{"compound": "InGaZnO4 (IGZO)", "space_group": "P2/m, #10", "system": "Mg substitutional on Zn adjacent to an O self-interstitial (Mg_Zn–O_i), Ga and Zn ordered in rows, charge +1, spin 1/2, about Cs symmetry, nucleus: O with 2 Ga at 1.86 to 2.14 Å, 1 Mg at 1.97 Å and 1 Zn at 1.98 Å, 2.58 Å from the atom with the most spin, mean of 2 alike", "method": "r2SCAN on HSE06 geometries", "quadrupole coupling eQVzz/h of ¹⁷O [MHz]": -2.73, "net spin on the atom (in its Voronoi cell) [electrons]": 0.046}